1. K2CuAuCl6 [P-1]: r2SCAN+rVV10 net moment 0.00 μB/atom
2. Na3MoO3F3 [R3]: PBE net moment 0.00 μB/atom
3. Sr4BiNTe [I4mm]: r2SCAN+rVV10 net moment 0.00 μB/atom
4. BaHgBO3 [C2/m]: r2SCAN net moment 0.00 μB/atom
5. MgS [P42/mnm]: r2SCANh net moment 0.00 μB/atom
6. CeIr3Al2 [P6/mmm]: PBE net moment 0.06 μB/atom
7. MgP2O4F4 [I-4]: r2SCAN+rVV10 net moment 0.00 μB/atom
8. SnAs2O7 [P21/c]: r2SCANh net moment 0.00 μB/atom
9. LiHf2N3 [Cmcm]: r2SCAN net moment 0.00 μB/atom
10. CsSn2Se5 [C2]: r2SCAN+rVV10 net moment 0.00 μB/atom
11. Li2ZrSiO5 [P-1]: r2SCAN net moment 0.00 μB/atom
12. TiMoB2 [Amm2]: PBE net moment 0.00 μB/atom
13. Cs2CdPdCl6 [Fm-3m]: r2SCAN net moment 0.00 μB/atom
14. Li3RuO4 [P4122]: r2SCAN net moment 0.00 μB/atom
15. CsFeOSe [C2/m]: r2SCAN net moment 0.00 μB/atom
16. Cs2ReBr6 [Fm-3m]: PBE net moment 0.00 μB/atom
17. MnBrCl [Pna21]: r2SCAN+U net moment 0.00 μB/atom
18. LiUCoIr5 [P4/mmm]: PBE net moment 0.00 μB/atom
19. ErRhGa [Pnma]: PBE (remark: 4f moments left out) net moment 0.00 μB/atom
20. Ti3Mo2C5 [R-3m]: PBE net moment 0.00 μB/atom
21. LiYTi2O6 [R3]: r2SCAN net moment 0.00 μB/atom
22. Pt5Ga2 [C2/m]: PBE net moment 0.00 μB/atom
23. PbW2O7 [Fmm2]: r2SCAN net moment 0.00 μB/atom
24. Sc3Tl2 [Immm]: r2SCAN (remark: the magnetic order is undecided) net moment 0.00 μB/atom